Q: What does r²SCAN give for HfTiVN3 (I4mm) (+2.4% biaxial strain in the (001) plane, other dimensions held)?
A: The average nearest-neighbor distance is 2.077 Å, the shortest center-to-vertex distance in the V coordination polyhedron is 2.050 Å and the distance from vanadium to the furthest atom in its first coordination sphere is 2.301 Å.